* LiMgPdSb (F4̄3m): r2SCAN+rVV10 mean atomic volume 17.0 A^3/atom
* LaIr₂Sn₂ (P4/nmm), (101) slab: DFT (PBE) (remark: perhaps lowered by a distortion) specific surface energy 0.98 J/m²
* TbNiSb₂ (P4/nmm), (001) slab: RPBE DFT-RPBE CO dissociation barrier relative to the adsorbed molecule 2.25 eV, RPBE activation energy for CO dissociation from the gas phase 1.54 eV, final-state energy EFS for CO dissociation (adjacent fragments, RPBE) 0.04 eV, ETS for CO dissociation in RPBE 1.54 eV, adsorption energy of intact CO (RPBE) -0.71 eV
* Pd₆AuBi (P4/mmm): r2SCAN+rVV10 theoretical density 13.47 g cm⁻³, decomposition energy (negative if stable) 26 meV/atom, cohesive energy Ec 4.30 eV per atom, DOS at EF 0.70 per eV per atom
* Co₂Al₅ (P6₃/mmc): r2SCAN meta-GGA formation energy -0.41 eV per atom; vs experiment: formation enthalpy = -294 kJ/mol (ε)
* PbSi₂O₆ (C2/c), (110) slab: r2SCAN+rVV10 VBM depth below vacuum (semi-local functional) 7.73 eV, electron affinity at the semilocal level 5.67 eV
* TiN/HfO₂/SiO₂ (t_HfO₂ = 2.61 nm, t_SiO₂ = 0.4 nm, O plane with 2 N, contact plane with 4 Ir): Tsu-Esaki tunnelling with the PBEsol/HSE06 barrier and PBEsol band mass decimal logarithm of the gate-oxide leakage current density -7.03 A/cm²
* Ba₂InO₃F (P4/nmm): r2SCAN meta-GGA magnetic moment per atom 0.00 μ_B/atom
* TlHF₂ (I4/mcm): HSE06 hybrid DFT calculated smallest direct gap 4.61 eV
* Rb₂BaW₂O₈ (R3̄m): r2SCAN meta-GGA formation energy -2.60 eV per atom
* half-Heusler yttrium platinum antimonide: r2SCAN meta-GGA ΔE for the lowest-energy site swap of two unlike atoms 5.54 eV
* Mg₂Hf₅Sn₃B₆ (R3m): r2SCAN meta-GGA formation energy -0.67 eV per atom